First-principles data

r2SCAN+rVV10 predicts that C17H14O3S (P-1) has an electron mass (at 12° from the normal to the bc plane) of 9.6 m_e, an electron mass (at 11° from [01−1]) of 15 m_e and an electron mass (at 12° from [011]) of 17 m_e.
r²SCAN gives KIn(TeO3)2 (Pnma) an electron mass (along b) of 1.7 m_e, an electron mass (along c) of 2.0 m_e and an electron mass (along a) of 2.2 m_e.
r2SCAN+rVV10 gives C₁₁H₁₄O₈ (P2₁) an electron mass (along a) of 3.5 m_e and an electron mass (along b) of 4.4 m_e.
r2SCAN+rVV10 predicts that RaPb₄Se₅ (Immm) has an electron mass (along a) of 0.23 m_e, an electron mass (along b) of 0.37 m_e and an electron mass (along c) of 1.9 m_e.